Simulation summary

* an O vacancy near the interface of amorphous HfO2 on amorphous InGa3Zn2O8, 1.4 Å into the amorphous InGa3Zn2O8 from interface 1, at a site bonded to 2 Ga + 1 Hf: TASK (remark: one site in one model; one charge is only metastable; the glass itself may hold the carrier; includes a wider rearrangement of the stack; not converged with the cell's size; a lower structure may be missing; the same calculation in HSE06 missed its lab check) transition level above valence band of amorphous InGa3Zn2O8 (+2/0) 2.77 eV
* OH⁻-mediated Ge–Si bond scission in the SiGe model cluster Ge(SiH3)2F-SiH3 in water, 3 further explicit waters, etchant at 1 mol/L, associative path: ωB97M-V/SMD//B3LYP-D4 (remark: this method missed its lab check) Gibbs energy of the reactant complex relative to the separated reactants (25 °C) 16.7 kJ/mol, Gibbs energy of the first transition state relative to the separated reactants (Ge-O forms and 2 H transfers, 25 °C) 29.4 kJ/mol, Gibbs energy of the first intermediate relative to the separated reactants (adduct, 25 °C) -17.7 kJ/mol, Gibbs energy of the second transition state relative to the separated reactants (Ge-Si breaks, 25 °C) 108.0 kJ/mol, Gibbs energy of the second intermediate relative to the separated reactants (with the bond broken and a new group on the center, 25 °C) 79.1 kJ/mol, Gibbs energy of the third transition state relative to the separated reactants (H transfer, 25 °C) 88.0 kJ/mol
* freestanding HfO2 membrane with (001) faces and 6 cation layers, derived from the polar oIII polymorph (Pca2_1), polar axis c, with 1 × (O²⁻ added on the positive face and O²⁻ taken off on the negative face) per 26 Å² cell, faces named by its polarization as cut: r2SCAN+rVV10 (remark: not checked against measurements; the film left that phase as it relaxed, and what it became depends on the search) mean bond length in cation layer 1 (counted from the polarization's positive face) 2.053 Å, mean bond length in cation layer 2 (counted from the polarization's positive face) 2.113 Å, mean bond length in cation layer 3 (counted from the polarization's positive face) 2.119 Å, mean bond length in cation layer 4 (counted from the polarization's positive face) 2.119 Å, mean bond length in cation layer 5 (counted from the polarization's positive face) 2.113 Å, mean bond length in cation layer 6 (counted from the polarization's positive face) 2.053 Å
* bare Ru(0001), reaction RuCp2 → C10H9Ru* + H* (by C-H scission; RuCp2 = bis(cyclopentadienyl)ruthenium) at a full inhibitor layer of ethanol (bound by EtOH → C2H5O* + ½ H2; 5.7 per nm²), 1.57 nm² cell: r2SCAN+rVV10 (remark: an unconfirmed saddle; the inhibitors move aside, over an unknown barrier) reacting C-H distance at the transition state 1.53 Å, reacting H-Ru distance at the transition state 1.66 Å, reacting C-Ru distance at the transition state 2.06 Å
* α-cristobalite SiO2(101) surface with 4.9 single silanol groups per nm², adsorbed product of the step O-Mg(C5H5)* + NH3 → O-Mg(NH2)* + CpH (earlier: MgCp2 binds at O-H and loses Cp as CpH), coverage 0.61 per nm²: r2SCAN on r2SCAN+rVV10 geometries (remark: the product may have lower forms) shift of the vacuum level by the adsorbate (relative to the adsorbate-free surface) 0.08 eV
* polar orthorhombic (Pca21) HfO2 with La on 6.25% of the cation sites and Ta on 6.25% of the cation sites, (001) film at 0% biaxial strain, one quasi-random Hf28La2Ta2O64 cell, single domain, axis 1 the long one and 3 along the polarization as counted from fluorite: DFT-r2SCAN (remark: not checked against measurements) elastic constant C11 342 GPa, elastic constant C22 397 GPa, elastic constant C33 385 GPa, elastic constant C23 133 GPa, elastic constant C13 103 GPa, elastic constant C12 135 GPa
* amorphous 1:2:1 indium-gallium-zinc oxide, Zn atom (bonded to 4 O at 1.95 to 2.01 Å), defect-free, quenched sample 4: r2SCAN with semicore states (remark: such values missed their lab check; a learned potential made the glass) quadrupole coupling C_Q of ⁶⁷Zn -17.7 MHz
* H2PO4⁻-assisted hydrolysis of the Si–O bond in Si(OH)3-OSiH3 (SiO2 cluster model) in aqueous solution, 3 further explicit waters, etchant at 1 mol/L, associative path: LC-ωPBE-D3(BJ)/SMD//B3LYP-D4 (remark: this method missed its lab check; the change with temperature is unreliable) log10 of the Eyring rate per bond in s⁻¹ (80 °C, 1 mol/L of etchant) 3.5, log10 of the Eyring rate per bond in s⁻¹ (160 °C, 1 mol/L of etchant) 3.3
* InP, Si dopant on a P site, charge -1, atom: In with 1 Si at 2.53 Å and 3 P at 2.58 Å, 2.5 Å from the defect: PBEsol ΔSCF on r2SCAN geometries (remark: such values missed their lab check, which had only other elements; one k-point can split like atoms by about 0.3 eV) core-level In 3d binding-energy shift (relative to the perfect crystal) -0.57 eV
* GaSb, Sn dopant on a Ga site, charge +1, no free-carrier scattering, 1e20 defects/cm³: r2SCAN + T-matrix and Boltzmann transport (remark: this method missed its lab check on dopants that give free carriers; the defect's scattering is probably a little low) mean phonon-defect scattering rate (0.5 THz) 0.015 ns⁻¹, mean phonon-defect scattering rate (1 THz) 0.47 ns⁻¹, mean phonon-defect scattering rate (1.5 THz) 12 ns⁻¹, mean phonon-defect scattering rate (2 THz) 15 ns⁻¹, mean phonon-defect scattering rate (3 THz) 1.5 ns⁻¹
* gas-phase reaction TiCl3Br → TiCl2Br + Cl: PBE0-D3(BJ) Ti-Cl distance to the leaving ligand in the reactant 2.163 Å, total Wiberg-Mayer bond order to the leaving ligand 1.08, relaxed force constant of the bond that breaks 268 N/m, Bader charge on the leaving ligand in the reactant -0.52 e, electronic dissociation energy to unrelaxed fragments 405 kJ/mol
* wurtzite GaN with Lu on 8.33% of the cation sites, (0001) film at +3% biaxial strain, one quasi-random Ga44Lu4N48 cell, lowest unconstrained path found for polarization reversal in 48 formula units: r2SCAN+rVV10 (remark: not checked against measurements) switching barrier 91.9 meV per formula unit